DFT results

When In on Hf's site near the interface of amorphous HfO2 on amorphous In3GaZn2O8 (0.7 Å into the amorphous HfO2 from interface 2, at a site bonded to 8 O) is calculated with HSE06 (remark: one site in one model; a metastable level; the glass itself may hold the carrier; this method missed its lab check), the defect level (0/-1) above E_V of a-In3GaZn2O8 is 0.96 eV, the CTL (0/-1) depth below the a-In3GaZn2O8 CBM is 1.31 eV, the defect level (0/-1) above E_V of a-HfO2 is 0.91 eV and the CTL (0/-1) depth below the a-HfO2 CBM is 4.64 eV.